Computed values

When thermal ALD of PtSi on Si-terminated PtSi(011) (axes b < a < c) from Pt(MeCp)(CH3)3, then SiH2Cl2 (doses: 10 Pa for 2 s then 100 Pa for 10 s, with 5 s purges) is calculated with a mean-field microkinetic model on optB88-vdW//rev-vdW-DF2 (worse than guessing on published processes) (remark: this model missed its lab check; growth from the precursor alone may be false; the model has no sink for the precursor's carbon, so any that stays limits growth; some by-products' volatility is assumed; saturation is unsure, as dense layers rebuild the surface; no growth of PtSi, with solid SiC favoured; that may be false, as this functional puts deposition too far uphill), the net growth per cycle of platinum at a deposition temperature of 100 °C is 0.00 atoms/nm², the net growth per cycle of silicon at a deposition temperature of 100 °C is 0.00 atoms/nm², the net growth per cycle of platinum at a deposition temperature of 200 °C is 0.00 atoms/nm² and the net growth per cycle of silicon at a deposition temperature of 200 °C is 0.00 atoms/nm².